Simulation summary

Compound, System, Method, Remark, "log10 of the net rate per site in s⁻¹ at 150 °C, ignoring competing reactions", "log10 of the net rate per site in s⁻¹ at 250 °C, ignoring competing reactions", "log10 of the net rate per site in s⁻¹ at 350 °C, ignoring competing reactions", "log10 of the net rate per site in s⁻¹ at 450 °C, ignoring competing reactions"
2×1-reconstructed Si(100) with both atoms of each dimer terminated by one H apiece, "reaction PH2(tBu) → PH2* + tBu* (opening one of the surface's Si-Si bonds; PH2(tBu) = (tert-butyl)phosphine), at a gas pressure of 10 Pa, in a 1.18 nm² simulation cell", transition-state theory on r2SCAN+rVV10, this method missed its lab check on sticking probabilities; with estimated vibrations, -22.0, -17.8, -14.9, -12.9